Simulation summary

formula & case & method & remark & Bader charge of the molecule [e] & bond length in the molecule [Å] & largest displacement of an atom of the glass [Å] & strain energy of the glass [eV] \\
\hline
low-density SiO$_{2}$ glass & one Cl2 molecule, energetically preferred site in one glass model, centered 3.52 Å from the nearest atom of the unperturbed network, closest approach Cl–O at 2.91 Å, guest at rest & r2SCAN+rVV10 & the glass is a bond-switching model & -0.02 & 1.991 & 0.04 & 0.01 \\